rev-vdW-DF2 predicts that Ti(CH3CH(CH2)O)(CH3CH(CH3)O)3 adsorbed on Si/Ti-terminated C54-TiSi2(131) (axes a < b < c) has a d(O_ads–Ti_surf), shortest of 1.98 Å, a maximum C-C bond length within the adsorbate of 1.53 Å, a max. Ti-O bond length (adsorbate) of 2.03 Å and a max. C-O bond length (adsorbate) of 1.46 Å.